Computed values

Within transition-state theory on ωB97M-V//r2SCAN+rVV10, the reaction O-H* + Hf(NMe2)4 → O-Hf(NMe2)3* + HNMe2 (Hf(NMe2)4 = tetrakis(dimethylamido)hafnium) at a full inhibitor layer of 2,2,6,6-tetramethyl-3,5-heptanedione (enol) (bound by Hthd + OH* → C11H19O2* + H2O; 1.4 per nm²), less one molecule per cell, on amorphous SiO2 surface bearing 4.1 OH groups per nm² (1.45 nm² slab cell, gas phase at 10 Pa) (remark: not checked against measurements; from a constrained structure, not a true saddle; one patch of a glass that a learned potential made; other bonds change too; the slab has a lower form; with estimated vibrations) is found to have a log10(r_net / s⁻¹) per site at 150 °C, competing reactions neglected of 4.1, a log10(r_net / s⁻¹) per site at 250 °C, competing reactions neglected of 3.8 and a log10(r_net / s⁻¹) per site at 350 °C, competing reactions neglected of 2.6.
the breaking of the silicon-hydrogen bond in Si(GeH3)2F-H (a molecular model of SiGe) by the F⁻ ion in water (microsolvated by 3 extra waters, 1 mol/L etchant, associative route) was studied in PBE0-D3(BJ)/SMD//B3LYP-D4 (remark: this method missed its lab check; the change with temperature is unreliable), where its log₁₀(k_TST/s⁻¹) per bond (80 °C, [etchant] = 1 M) equals -2.1.
Within r²SCAN, Rh_Cu at the ESF on the (111) plane in copper (No. 225) (remark: not checked against measurements) is found to have an E_seg at the site nearest the fault plane, negative for binding of 0.023 eV and an E_seg at the most stable site near the fault, negative for binding of 0.008 eV.
Within scalar-relativistic r2SCAN, an isolated pair of neutral Cu and W atoms (lowest electronic state found, spin-unrestricted) is found to have a twice the total spin projection (2S_z) at 0.8 Å of 3, a twice the total spin projection (2S_z) at 0.9 Å of 3, a twice the total spin projection (2S_z) at 1 Å of 3, a twice the total spin projection (2S_z) at 1.1 Å of 5, a twice the total spin projection (2S_z) at 1.2 Å of 5 and a twice the total spin projection (2S_z) at 1.3 Å of 5.
A vanadium-for-Be substitution in wurtzite beryllium oxide (No. 186) (growth conditions chosen to minimise the dopant's formation energy, chemical potentials of -0.08 eV (V) and -1.49 eV (Be) referenced to the elements) was studied in r2SCAN with HSE06 band edges (remark: not checked against measurements), where its defect formation energy of the +2 charge state for EF at the valence band edge equals -4.34 eV, its defect formation energy of the +1 charge state for EF at the valence band edge equals -2.06 eV, its defect formation energy of the 0 charge state for EF at the valence band edge equals 3.35 eV, its defect formation energy of the -1 charge state for EF at the valence band edge equals 10.89 eV, its defect formation energy of the -2 charge state for EF at the valence band edge equals 19.64 eV and its defect formation energy E^f for a mid-gap Fermi level equals 2.73 eV.
Within ωB97M-V/C-PCM//B3LYP-D4, the Ge(OH)2F-OSiH3 + HF2⁻ reaction (aqueous, Ge-O cleavage, SiGe oxide cluster model) (microsolvated by 3 extra waters, 1 mol/L etchant, associative route) (remark: this method missed its lab check; in ωB97M-V/SMD it lies below a neighboring minimum, so is no barrier from that side) is found to have a ΔG(separated reactants → H-transfer TS3) at 25 °C of -12.1 kJ mol⁻¹.
O migration by the interstitial mechanism in Ta (Im-3m) was studied in PBEsol on rescaled r2SCAN geometries (remark: the same calculation in r2SCAN missed its lab check on diffusivities), where its migration barrier for 3D diffusion without ZPE correction equals 1.00 eV and its 3D diffusion barrier with r2SCAN zero-point correction equals 0.98 eV.
Within optB88-vdW//rev-vdW-DF2, SiH2Br adsorbed on Si-terminated tetragonal WSi2(112) (remark: the same calculation in rev-vdW-DF2 missed its lab check) is found to have a formation energy relative to SiH4(g), HBr(g) and H2(g) of -1.80 eV.
Within HSE, the •Ge≡Ge3 defect near the HfO2/Ge(001) interface (0.6 Å from the bottom HfO2/Ge(001) interface (interface 2), on the Ge side) (remark: one site in one model; one charge is only metastable; this method failed its lab check on Si and SiC) is found to have a (0/-1) charge transition level above the a-HfO2 VBM of 1.76 eV and an EC − Et (0/-1, a-HfO2) of 3.80 eV.
Within ωB97M-V//r2SCAN+rVV10, the reaction Cl* + SiMe3(NMe2) → NMe2* + SiMe3Cl (SiMe3(NMe2) = (dimethylamino)trimethylsilane) on Si(100)-(2×1), with one Cl on each dimer atom (1.18 nm² cell) (remark: not checked against measurements) is found to have an energy change of reaction from isolated reactants to adsorbed products of -0.65 eV, a reaction energy including product desorption, relative to the separated reactants of -0.33 eV and an E_des of the gaseous product of 0.32 eV.
A Zn atom (bonded to 4 O; 3.66 Å from the defect) at interstitial H (charge -1; as H on metal; nearest metals In at 1.7 Å, Ga at 2.9 Å, In at 2.9 Å, Ga at 3.4 Å and Ga at 3.5 Å) in low-density amorphous structure of InGaZnO4 at 5.53 grams per cubic centimetre was studied in r²SCAN (remark: such values missed their lab check; a learned potential made the glass; usually not the lowest form at this charge; includes a lasting rearrangement of the glass), where its ⁶⁷Zn quadrupole coupling C_Q (eQV_zz/h) equals 17.0 MHz and its EFG asymmetry parameter η equals 0.62.
The (701) face of molybdenum (No. 229) (non-reconstructed, misoriented from the (100) plane) was studied in r2SCAN+rVV10 on rescaled PBEsol geometries (remark: not checked against measurements), where its work function φ equals 3.9 eV. When Mo (bcc, Im-3m) is measured, the work function is 4.3 eV (approximate).
Within optB88-vdW//PBE0-D3(BJ), the gas-phase reaction Al(CH3CH(CH2)CH3)2(acac) → AlH(CH3CH(CH2)CH3)(acac) + CH3C(CH2)CH3 (acac: acetylacetonate) (remark: the same calculation in ωB97M-V missed its lab check) is found to have a molar reaction enthalpy at 298 K of 94.8 kJ mol⁻¹.
Within optB86b-vdW on r2SCAN geometries, Fe diffusion by exchange with a vacancy in titanium nitride (No. 225) (occupying the N lattice site, associated with a missing N atom) (remark: not checked against measurements) is found to have a solute–vacancy binding energy (positive = attractive) of 0.02 eV.
polar orthorhombic (Pca21) ZrO2 with Gd on 3.12% of the cation sites and Nb on 3.12% of the cation sites (stress-free, one quasi-random Zr30GdNbO64 cell, lowest unconstrained path found for polarization reversal in 32 formula units) was studied in r2SCAN+rVV10 (remark: 4f levels left out), where its transition-state volume per cation equals 34.08 Å^3 and its calculated bandgap energy (at the transition state) equals 3.8 eV.
Within B3LYP-D4/C-PCM, TS2 for Si–O bond cleavage in Si(OSiH3)2(OH)-OSiH3 (SiO2 cluster model) by aqueous HF2⁻ (3 further explicit waters, etchant at 1 mol/L, associative path; at this point: H transfer) is found to have a Si–O distance to the leaving group of 1.853 Å and an absolute value of the imaginary frequency of 121 cm⁻¹.
A C atom (in C2H6Ga; bonded to 3 H and Ga; one of 2 alike) of the adsorbed product of the step O-H* + GaMe3 → O-GaMe2* + CH4 on hydroxylated α-Al2O3(0001), with 15.3 bridging OH per nm² (coverage 0.73 per nm²) was studied in HSE06 ΔSCF on r2SCAN+rVV10 geometries (remark: not checked against measurements; the product may have lower forms), where its C 1s CLS (ref.: C bonded to 3 H and Ga in GaMe3 gas) equals -1.36 eV.
The point defect Al_Ti in antiferrodistortive strontium titanate (charge 0, spin 1/2, about C1 symmetry, nucleus: O with 1 Al at 1.92 Å, 1 Ti at 2.16 Å and 3 Sr at 2.75 to 2.81 Å, with the most spin) was studied in r2SCAN on HSE06 geometries (remark: this charge is never the stable one; some of the distortion may be the host's own; in a test radical the isotropic part was over 25% off the all-electron value), where its isotropic ¹⁷O hyperfine constant A_iso equals -63.6 MHz and its ¹⁷O anisotropic HFCC A_aniso (A∥ = A_iso + 2A_aniso) equals -82.0 MHz.
A surface O atom (bonded to H and Hf, and to Si of the adsorbate; donating an H bond to O; 0.4 Å above the adsorbate-free surface's top heavy atom) beside reacted SiMe3(OMe) (split into C3H9Si (on O) and CH3O (on Hf)) on hydroxyl-covered monoclinic HfO2(-111) with OH densities of 2.3 nm⁻² (terminal) and 2.3 nm⁻² (bridging) (adsorbate coverage of 0.76 per nm²) was studied in PBEsol ΔSCF on r2SCAN+rVV10 geometries (remark: its lab check passed, but had no case like this; other products may be lower), where its binding energy Eb of the oxygen 1s level with respect to the vacuum level of the surface without adsorbates (calibrated to one measured line) equals 537.42 eV and its binding energy offset of the oxygen 1s photoemission peak from the substrate's own peak equals 2.08 eV.
The band of the N-H stretch of weakly hydrogen-bonded NH bonded to Hf and Si (one mode per cell) at the reacting site after the step N-H* + Hf(NMe2)4 → N-Hf(NMe2)3* + HNMe2 on β-Si3N4(0001) with 6.0 NH2/nm² and 6.0 NH/nm² (cell covering 1.5 square nanometres) was studied in GGA-PBEsol (remark: not checked against measurements; the product may have lower forms), where its out-of-plane IR intensity per cell equals 7.2 km/mol.
a Pca2_1 Hf0.5Zr0.5O2(001) ferroelectric capacitor with IrAl(110) top and bottom electrodes in short circuit (8 cation planes thick, ordered alloy, CsCl-type IrAl strained to fit the film, abrupt single-domain model, polarization counted from cubic fluorite, polarized from bottom to top, with one O vacancy in the outermost layer at the bottom interface, one per 79 Å², neutral cell, planes counted from the interface that the polarization points away from) was studied in r2SCAN+rVV10 (remark: not checked against measurements), where its out-of-plane polar displacement of cations relative to anions in cation layer 2 equals 0.28 Å, its out-of-plane polar displacement of cations relative to anions in cation layer 3 equals 0.30 Å, its out-of-plane polar displacement of cations relative to anions in cation layer 4 equals 0.30 Å, its out-of-plane polar displacement of cations relative to anions in cation layer 5 equals 0.30 Å, its out-of-plane polar displacement of cations relative to anions in cation layer 6 equals 0.31 Å and its out-of-plane polar displacement of cations relative to anions in cation layer 7 equals 0.32 Å.
Within HSE, P21/c HfO2 co-doped with 12.5% Y and 6.25% Si on the cation sublattice, charge-compensated by vacancies on 3.12% of O sites (stress-free, Hf26Y4Si2O62 SQS supercell, one configuration) (remark: not checked against measurements) is found to have a calculated bandgap energy (counting any defect levels) of 5.4 eV.
ZB GaN containing 8.33% strontium and 8.33% titanium (cation basis) (stress-free, Ga40Sr4Ti4N48 SQS supercell, one configuration) was studied in r²SCAN (remark: the same calculation in HSE06 missed its lab check), where its calculated bandgap energy (counting any defect levels) equals 1.6 eV.
(ethylcyclopentadienyl)(pyrrolyl)ruthenium adsorbed on a full inhibitor layer of acetylacetone (enol) (bound by Hacac → C5H7O2* + ½ H2; 2.5 per nm²) on bare Ru(0001) (1.57 nm² cell) was studied in optB88-vdW//r2SCAN+rVV10 (remark: not checked against measurements), where its molecular E_ads, negative for exothermic adsorption equals -1.12 eV.
Within PBE0-D3(BJ)//ωB97X-D3(BJ), the gas-phase abstraction Ir(EtCp)(cod) + OH → Ir(cyclo[CH2CH2CHCHCH2CHCHCH])(EtCp) + H2O (cod: 1,5-cyclooctadiene) (remark: the same calculation in ωB97M-V missed its lab check on transition metals' reaction enthalpies) is found to have a ΔH of reaction at 298 K of -110.4 kJ mol⁻¹.
Within ωB97M-V/SMD//B3LYP-D4, the third transition state for Si–N bond cleavage by aqueous H2PO4⁻ in the silicon nitride cluster model SiF3-NHSiH3 (3 further explicit waters, etchant at 1 mol/L, associative path; at this point: Si-O forms and H transfer) is found to have a Wiberg bond index of the Si–N bond to the leaving group of 0.47, a q_IAO(central Si) of 2.00 e, an IAO partial charge of the leaving nitrogen atom of -0.94 e and a Wiberg bond index of the forming Si–O bond of 0.05.
Within transition-state theory on ωB97M-V//PBE0-D3(BJ), the gas-phase reaction Ti(MeCp)(OiPr)3 → Ti(MeCp)(OH)(OiPr)2 + propene (remark: not checked against measurements) is found to have a log10 of the high-pressure-limit rate constant in s⁻¹ at 200 °C of -14.7, a log10 of the high-pressure-limit rate constant in s⁻¹ at 300 °C of -9.8 and a log10 of the high-pressure-limit rate constant in s⁻¹ at 400 °C of -6.3.
Within r2SCAN + Boltzmann transport with electron-phonon scattering, dibarium nitride (No. 166) (remark: this method missed its lab check; without dispersion, so weakly bound layers or chains may lie too far apart) is found to have a phonon-limited electrical resistivity along a at 295 K of 48.0 μΩ cm, a phonon-limited electrical resistivity along c at 295 K of 967 μΩ cm, a phonon-limited resistivity 3/Tr(σ) at 295 K of 70.3 μΩ cm and an electron mean free path λ at 295 K, from the ρλ product and the phonon-limited resistivity of 4.59 nm.
Within PBE0-D3(BJ)//ωB97X-D3(BJ), the gas-phase DEA reaction ZrOCl + e⁻ → ZrCl + O⁻ (remark: not checked against measurements; a ground state's spin is unsure) is found to have a thermochemical onset at 0 K of 6.27 eV.
Within rev-vdW-DF2, the reaction Co(tmeda)Cl2* → Co(CH3N(CH2)CH2CH2N(CH3)CH3)Cl2* + H* on Al/Co-terminated CoAl(110) (tmeda: tetramethylethylenediamine) (remark: this method missed its lab check) is found to have a barrier height from the adsorbed reactant to the transition state of 0.60 eV and a transition-state energy relative to the gas-phase reactant of -1.45 eV.
Within TASK, an O vacancy with added NH near the interface of amorphous Al2O3 on bixbyite In2O3(001) (at a depth of 0.0 Å from interface 1 in bixbyite In2O3) (remark: one site in one model; one charge is only metastable; the glass itself may hold the carrier; the same calculation in HSE06 missed its lab check) is found to have a +2/+1 transition level above the VBM of bixbyite In2O3 of -0.53 eV, a +2/0 transition level above the VBM of bixbyite In2O3 of -0.33 eV and a +1/0 transition level above the VBM of bixbyite In2O3 of -0.14 eV.
NHNH(a) → NHN(a) + H(a) on the Rh(211) facet was studied in r2SCAN+rVV10//rev-vdW-DF2 (remark: not checked against measurements; the slab's lower magnetic state isn't used), where its reaction energy with each species adsorbed separately equals -0.31 eV.